DFT results

MACE-MPA-0 (machine-learned potential) run on SrMgAlTaO₆ in F-43m, No. 216 (remark: doubtful: the cell and its end members may not have kept one structure) finished: mixing energy relative to Sr₂AlTaO₆ and Mg₂AlTaO₆ in the Fm-3m structure = 12.29 meV atom⁻¹